Calculated properties

compound & space group & system & functional & remark & result \\
\hline
V3Mn & P4/mmm, No. 123 & - & DFT-PBEsol & - & lowest optical phonon frequency at Γ (imaginary shown as negative) 187.8 cm⁻¹ \\
ScAuAg & I4mm & +1% uniaxial strain along [110] & DFT-PBEsol & - & lowest optical phonon frequency at Γ (imaginary shown as negative) 109.0 cm⁻¹ \\
LiMgTeI & R3m, No. 160 & - & DFT-PBEsol & - & lowest optical phonon frequency at Γ (imaginary shown as negative) 32.39 cm⁻¹; orientation-averaged phonon thermal conductivity at 300 K 3.035 W/(m K); κL perpendicular to c at 300 K 3.388 W/(m K); c-axis phonon thermal conductivity κph at T = 300 K 2.329 W/(m K); directionally averaged lattice thermal conductivity at 300 K without isotope scattering 3.059 W/(m K) \\
NbRuSi & P-6m2 & on the lattice of NbRuGe & DFT-HSE06 & - & lowest optical phonon frequency at Γ (imaginary shown as negative) 128.9 cm⁻¹ \\
ordered PbGe0.25Sn0.75 & P2, No. 3 & - & DFT (LDA) & - & lowest optical phonon frequency at Γ (imaginary shown as negative) 18.27 cm⁻¹ \\
monoclinic WO3 & P2_1/c, No. 14 & - & DFT-r2SCAN & doubtful: this method may have relaxed the cell to another structure than the given one & lowest optical phonon frequency at Γ (imaginary shown as negative) -30.68 cm⁻¹ \\
BaCa4Cd & P4/mmm, No. 123 & (001) in-plane biaxial strain of +3%, no out-of-plane cell relaxation & DFT-r2SCAN & - & lowest optical phonon frequency at Γ (imaginary shown as negative) 37.78 cm⁻¹ \\
Ti2CoGe & F-43m & - & DFT-PBEsol & - & lowest optical phonon frequency at Γ (imaginary shown as negative) 179.0 cm⁻¹ \\
In2CCl2 & P-3m1, No. 164 & - & DFT-r2SCAN & - & lowest optical phonon frequency at Γ (imaginary shown as negative) 83.51 cm⁻¹ \\
Ti2Ag & I4/mmm & -0.5% uniaxial strain along [001] & SevenNet-l3i5 (machine-learned potential) & - & lowest optical phonon frequency at Γ (imaginary shown as negative) 106.9 cm⁻¹ \\
NbZn2Al & P4/mmm, No. 123 & - & HISS+SOC & - & lowest optical phonon frequency at Γ (imaginary shown as negative) 170.4 cm⁻¹ \\
Sn2HfSiO6 & R3, No. 146 & biaxial ε∥ = -1%, (0001) plane & r2SCAN+rVV10 & - & lowest optical phonon frequency at Γ (imaginary shown as negative) 119.1 cm⁻¹ \\